First-principles data

Task: estimate the r2SCAN with half a core hole result for an O atom (neighbours Zn at 1.89 Å (which has 4 O), Zn at 2.01 Å (4 O), In at 2.07 Å (5 O)) in low-density amorphous InGaZnO₄ (4.75 g/cm³) (defect-free, quenched sample 7, 1 eV broadening, energy scale calibrated to ZnO's measured peak) (remark: such values missed their lab check; a learned potential made the glass).
Answer: O K-edge absorption onset at a cross section of 0.25 Mb 531.01 eV, intensity-weighted mean energy of the O K-edge absorption (528–548 eV) 538.49 eV, location of the 1st of 2 maxima in the O K-edge absorption cross-section 534.3 eV and hν at the 2nd of 2 O K-edge absorption maxima 541.2 eV